First-principles data

| Formula | Symmetry | Theory | Bulk modulus [GPa] | experiment |
|---|---|---|---|---|
| Gd₈O₈S₃Se | P3̄m1, no. 164 | SevenNet-l3i5 (machine-learned potential) | 106 | - |
| GeSiW | Ibam, no. 72 | MACE-MPA-0 (machine-learned potential) | 234 | - |
| N₃Ti₂V | I4/mmm, no. 139 | PET-OMat-S (machine-learned potential) | 260 | - |
| CdCu₃Th₈ | P422, no. 89 | DFT-PBEsol | 80 | - |
| CoIrSi₂ | P2₁, no. 4 | PET-OMat-S (machine-learned potential) | 234 | - |
| zinc-blende indium phosphide | F4̄3m, no. 216 | PBE+D3 | 61 | bulk modulus = 72.7 GPa |
| ordered Cd₀.₅Hg₀.₅S | P4̄m2, no. 115 | PET-OMAD-S (machine-learned potential) | 59 | - |
| W2MoN3 | Cm | PET-MAD-S 1.6 (machine-learned potential) | 321 | - |